First-principles data

Sr2Au4Zn3Sn (P-4m2) by DFT-r2SCAN -> Sn 5p orbital occupancy per atom 3.5, centre of gravity of the occupied Sn 5p states with respect to the Fermi energy -2.96 eV
YRhF6 (R-3) by DFT-r2SCAN -> G-modulus 19.9 GPa, Young's modulus E 43.2 GPa, transverse contraction ratio 0.09, density ρ 4.33 g/cm³, bulk modulus of elasticity 13.0 GPa, universal elastic anisotropy index 5.5